Simulation summary

Ni₂Co₅ (space group C2/m)
functional: PBEsol
calculated band gap: 0.00 eV

BaHfAs2 (space group P63/mmc), neutral Ba vacancy, 32-atom cell
functional: r2SCAN+D3(BJ)+SOC
density of states within about 0.4 eV of the Fermi level: 0.240 states/eV per atom

TiBr₂I (space group Ama2)
functional: MS2
density of states within about 0.4 eV of the Fermi level: 0.809 states/eV per atom
largest spin moment on one atom: 0.167 μB

ReBa₂LiN₄ (space group P2₁/m), tungsten-on-rhenium substitution, 25% W doping
functional: HISS
remark: doubtful
calculated widest gap near the Fermi level: 1.869 eV

SiGe2N4 (space group P21/m), (010) surface, 6.0 Å film
functional: SCAN
ionization energy: 6.42 eV

Ni₃PtGe₂ (space group P4mm), lead-on-germanium substitution (next to 5 Ni and 4 Pt), sublattice concentration 1/8
functional: r2SCAN
density of states within about 0.4 eV of the Fermi level: 0.315 states/eV per atom

Ga₂Ni₂Ba (100) surface (space group I4/mmm), 10.4 Å thick film
functional: MS0
remark: doubtful: it includes the strain energy of another functional's geometry
surface energy: 0.90 J/m²

sodium orthotitanate (Na₄TiO₄) (space group P1̄), neutral oxygen vacancy (site 3 of 4), 36 atoms/cell
functional: PBEsol
calculated widest gap near the Fermi level: 2.134 eV
calculated gap between filled and empty levels: 1.305 eV

CuAgAuPd (110) surface (space group P4mm), 4.0 Å thick film
functional: LDA
calculated band gap: 0.00 eV

MoVNb₂ (110) surface (space group F4̄3m), 8.9 Å thick film
functional: WC
work function: 4.13 eV

NiCaRb₂F₆ (space group Fm3̄m)
functional: LDA
largest spin moment on one atom: 1.669 μB

Zr₃CAs (110) surface (space group Cmcm), 13.3 Å thick film
functional: HSE06
remark: doubtful: it includes the strain energy of another functional's geometry
surface energy: 2.35 J/m²

ZnMg₂Ba₃ (space group P4/mmm), neutral zinc self-interstitial, 24 atoms/cell
functional: HSE06
density of states within about 0.4 eV of the Fermi level: 0.748 states/eV per atom

AuYSi (space group P6̄m2), neutral silicon vacancy, 36 atoms per supercell, pure elements as reference
functional: HSE06
remark: doubtful: it includes the strain energy of another functional's geometry
formation energy: 1.91 eV

AlNiRuNb (space group I4̄m2)
functional: PBEsol+DMFT
largest lasting moment of a d shell in the paramagnet: 0.112 μB
largest instantaneous moment of a d shell: 1.701 μB

BaNb2O6 (space group Pbam), Ru substituting for Nb, 1 in 8
functional: vdW-DF2
net spin moment of the cell: 3 μB
largest spin moment on one atom: 1.865 μB

potassium manganese chloride (KMnCl₃) (space group P4/mbm), (100) slab, 10.3 Å thick film
functional: PBEsol
remark: not the ground state
electron affinity: 4.27 eV

TiSi2-type Al₂Ru (010) surface, 6.0 Å thick film
functional: HSE06
remark: doubtful
work function: 4.81 eV

Mg2Ga2Al3 (space group C2/m), (110) surface, 11.2 Å film
functional: r2SCAN
work function: 3.68 eV

Fe₄TaSc (space group F4̄3m), neutral nitrogen in an interstitial position, 24 atoms per supercell, pure elements as reference
functional: HSE06
remark: doubtful: it includes the strain energy of another functional's geometry
formation energy: 0.66 eV

Bi2Te3-type indium(III) telluride (space group R3̄m), tantalum-on-indium substitution, 12.5% Ta doping
functional: r2SCAN+rVV10
lattice constant a: 4.251 Å
lattice constant c: 29.93 Å
mean distance from the doped site to its 6 nearest neighbours: 2.834 Å
change in volume per atom: 1.311 %

Pd₄Mo₄V₃Ti (space group I4mm)
functional: SevenNet-0 (machine-learned potential)
transverse speed of sound in a polycrystal: 2.142 km/s
elastic Debye temperature: 292.4 K

Al₄Ir₃ (0001) surface (space group R3̄m), 6.7 Å thick film
functional: HSE06
remark: doubtful
work function: 4.46 eV

RhF3 (space group Fd-3m), O substituting for F, 1 in 24
functional: HSE06
substitution energy: 1.94 eV